DFT results

| Formula | Symmetry | System | Theory | Lattice constant a [Å] | Unit-cell edge length b [Å] | Length of lattice vector c [Å] | D_calc [g/cm³] | Average distance from each atom to its closest neighbor [Å] | Shortest Ga–neighbor distance in the first coordination shell [Å] |
|---|---|---|---|---|---|---|---|---|---|
| ordered In₀.₅Ga₀.₅Se₀.₅Te₀.₅ | Fmmm | under uniaxial strain of +1.5% in the [010] direction | DFT (PBEsol) | 6.499 | 11.51 | 11.56 | 6.010 | 2.697 | 2.447 |